{"compound": "tetragonal K2CoNpO6", "space_group": "I4/mmm", "method": "r2SCAN+U", "ΔHf [eV/atom]": -2.17}
{"compound": "C2H10O3S", "space_group": "P21/c", "method": "r2SCAN+rVV10 shifted to the HSE06 gap", "n∞": 1.55, "electronic dielectric constant": 2.41, "n at 589 nm": 1.57, "zero-frequency electronic birefringence Δn(0)": 0.045, "birefringence value (Δn) at λ = 589 nm": 0.048, "reciprocal dispersive power": 59}